DFT results

Crystal  Space group  Theory  Nearest-neighbour Cr–C distance [Å]  Nearest-neighbour Ti–C distance [Å]  Nearest-neighbour Cr–Ga distance [Å]
Ti4Cr2Ga3C3  C2/c  r2SCAN  2.01  2.09  2.71